First-principles data

At the PET-MAD-S 1.6 (machine-learned potential) level, TlF3 (thallium trifluoride) [Pnma, No. 62] shows a ΔEf of -2.03 eV/atom. In experiments on TlF3 (Pnma), the formation enthalpy is -136.9 kcal/mol (298 K).
According to DFT-PBEsol, Li4V4Os4Sn3Pb [P-43m, No. 215] has a ΔEf of -0.08 eV/atom.